Simulation summary

compound; symmetry; system; theory; remark; total energy with respect to the R3c-ordered phase [meV atom⁻¹]
GaO₃Sc; R32; R32 configuration, 12% heteroatomic pairs; GGA-PBE; doubtful: it includes the strain energy of another functional's geometry; -10.28